Q: What does HSEsol give for Sc2Ir3PdSi4 (P-4m2, no. 115)?
A: The density of states within about 0.2 eV of the Fermi energy is 0.285 states/eV per atom.

Task: estimate the r²SCAN result for Cs2CrBr6 (Fm-3m, no. 225) ([110] axis strained uniaxially by +3%).
Answer: density of states within about 0.2 eV of the Fermi energy 1.594 states/eV per atom, spin polarization near the Fermi level 50.22 %, maximum local spin moment 2.899 μB, E(ε) − E(0) 0.686 meV atom⁻¹ and uniaxial stress (tension positive) 0.281 GPa

Q: What does optB88-vdW give for TiSnTaS6 (P3m1) (+0.5% uniaxial strain along [11-20])?
A: The density of states within about 0.2 eV of the Fermi energy is 0.313 states/eV per atom, the E(ε) − E(0) is 0.248 meV atom⁻¹ and the uniaxial stress (tension positive) is 0.650 GPa.

Task: estimate the optPBE-vdW result for Fe4Pt5Ni (P4/mmm) (at 1.5 GPa).
Answer: density of states within about 0.2 eV of the Fermi energy 0.908 states/eV per atom, spin polarization near the Fermi level -37.52 % and maximum local spin moment 2.884 μB

Q: What does LDA give for Ni3In (P6_3/mmc, no. 194) (at 16 GPa)?
A: The density of states within about 0.2 eV of the Fermi energy is 1.276 states/eV per atom, the spin polarization near the Fermi level is -13.56 % and the maximum local spin moment is 0.080 μB.

Q: What does rev-vdW-DF2 give for Tl2AsGeH (P2_1/m, no. 11)?
A: The density of states within about 0.2 eV of the Fermi energy is 0.210 states/eV per atom.

Task: estimate the r²SCAN result for lithium monoboride (P6_3/mmc, no. 194) (using the RhB cell parameters).
Answer: density of states within about 0.2 eV of the Fermi energy 0.526 states/eV per atom and average electron speed at the Fermi level 5.671 10⁵ m/s

Q: What does GGA-PBEsol give for ZrMnIr (Imma, no. 74) (+0.75% (001) biaxial strain)?
A: The density of states within about 0.2 eV of the Fermi energy is 0.993 states/eV per atom, the maximum local spin moment is 2.209 μB, the E(ε) − E(0) is 1.724 meV atom⁻¹ and the average in-plane stress (tensile positive) is 2.457 GPa.

Task: estimate the GGA-PBEsol result for TaAgGa2 (P4/mmm) (on the lattice of TaCuGa2).
Answer: density of states within about 0.2 eV of the Fermi energy 0.238 states/eV per atom, average electron speed at the Fermi level 7.343 10⁵ m/s, shear modulus (VRH average) 86.70 GPa, Young's modulus E in the Hill approximation 230.8 GPa, C11 319.9 GPa and C12 222.8 GPa

Q: What does BEEF-vdW give for Hf5ZrO2 (C2)?
A: The density of states within about 0.2 eV of the Fermi energy is 0.330 states/eV per atom.

Q: What does optB86b-vdW give for Sr2Zn4Ga3Sn (P-4m2, no. 115)?
A: The density of states within about 0.2 eV of the Fermi energy is 0.356 states/eV per atom.

Task: estimate the GGA-PBEsol result for ordered In0.5Al0.5BP2 (P3m1, no. 156) (-4.5% (0001) biaxial strain).
Answer: density of states within about 0.2 eV of the Fermi energy 0.337 states/eV per atom, E(ε) − E(0) 39.52 meV atom⁻¹ and average in-plane stress (tensile positive) -7.147 GPa